Simulation summary

Task: estimate the r2SCAN on HSE06 geometries result for the tungsten–calcium complex (WHf–CaHf) in baddeleyite-type hafnia (charge state +1, total spin 1/2, approximate point group C1) (remark: this charge is never the stable one).
Answer: total spin population on the Ca atoms 0.00 electrons, total spin population on the Hf atoms -0.04 electrons, total spin population on the O atoms 1.04 electrons and total spin population on the W atoms 0.00 electrons